{"formula": "Ba2CuTeSe6", "sg": "I4/m", "xc": "GGA-PBEsol", "DOS near E_F (about ±0.2 eV) [states/eV per atom]": 0.242}